DFT results

rutile TiO2–SiO2 with (001) superlattice ordering, 3 and 3 cation planes in turn, stress-free, space group Amm2
functional: HSE06 on r²SCAN+rVV10 geometries
remark: not checked against measurements
calculated energy band gap: 3.3 eV

sphalerite-type AlN with B occupying 20.8% of the cation sublattice, zero stress, one Al38B10N48 special quasirandom structure (SQS)
functional: HSE06 on r²SCAN+rVV10 geometries
remark: this method missed its lab check
calculated energy band gap (counting any defect levels): 4.1 eV

calcium-doped ZrO2 in the polar Pca2_1 phase, Ca on 3.12% of cation sites with compensating V_O on 1.56% of O sites, uniform cation-plane-crossing switching path through Pbcm (oxygen crosses), (111) film, ε_biax = +1%, one quasirandom Zr31CaO63 cell
functional: HSE06 on r²SCAN+rVV10 geometries
calculated energy band gap (at the transition state): 4.9 eV

Si-doped tetragonal Hf0.5Zr0.5O2 (P42/nmc) with 6.25% of the cation sites substituted, epitaxial constraint: polar phase (001), biaxial strain -2%, orientation of lowest energy for this phase, 1 SQS, Hf15Zr15Si2O64
functional: DFT (r2SCAN)
remark: not checked against measurements; the tetragonal cell is distorted, and is tetragonal only on average
calculated energy band gap (counting any defect levels): 4.6 eV

monoclinic (P21/c) ZrO2 with Lu on 6.25% of the cation sites and Nb on 6.25% of the cation sites, stress-free, one quasi-random Zr28Lu2Nb2O64 cell
functional: HSE06 on r²SCAN+rVV10 geometries
remark: not checked against measurements
calculated energy band gap (counting any defect levels): 4.6 eV

a 5-layer stack of MoS2 in AbA CaC BcB CaC AbA stacking, sites lettered from the bottom, anions in capitals
functional: optB86b-vdW
remark: not checked against measurements
calculated energy band gap: 1.0 eV

HfO2:La,Ta (6.25 and 6.25 cat%, respectively) in the monoclinic P21/c phase, epitaxial constraint: polar phase (001), biaxial strain -2%, orientation of lowest energy for this phase, 1 SQS, Hf28La2Ta2O64
functional: HSE06 on r²SCAN+rVV10 geometries
remark: not checked against measurements
calculated energy band gap (counting any defect levels): 5.2 eV

1L MoSSe (S-Mo-Se, S side down) on 1L WSe2 in the AbA CbC configuration, anion positions in capital letters, lowest plane first, strained to remove the lattice mismatch
functional: optB86b-vdW
remark: not checked against measurements
calculated energy band gap: 0.7 eV

Ba-doped monoclinic HfO2 (P21/c) with Ba on 6.25% of cation sites and charge-compensating vacancies on 3.12% of O sites, zero stress, one Hf30Ba2O62 special quasirandom structure (SQS)
functional: hybrid DFT (HSE06)
remark: not checked against measurements
calculated energy band gap (counting any defect levels): 5.2 eV

wurtzite AlN with Sc on 41.7% of the cation sites, (0001) film at +2% biaxial strain, one quasi-random Al28Sc20N48 cell
functional: DFT (r2SCAN)
remark: the same calculation in HSE06 missed its lab check
calculated energy band gap (counting any defect levels): 3.0 eV

polar orthorhombic (Pca21) ZrO2 with Ba on 3.12% of the cation sites and compensating vacancies on 1.56% of the O sites, clamped to the polar phase's (001) plane at -1% biaxial strain, in its own lowest orientation, one quasi-random Zr31BaO63 cell
functional: DFT (PBEsol)
remark: not checked against measurements
calculated energy band gap (counting any defect levels): 3.7 eV

polar orthorhombic (Pca21) Hf0.5Zr0.5O2 with Sc on 6.25% of the cation sites and compensating vacancies on 1.56% of the O sites, (111) film at -2% biaxial strain, one quasi-random Hf15Zr15Sc2O63 cell, uniform polarization reversal through the tetragonal structure
functional: HSE06 on r²SCAN+rVV10 geometries
calculated energy band gap (at the transition state): 5.5 eV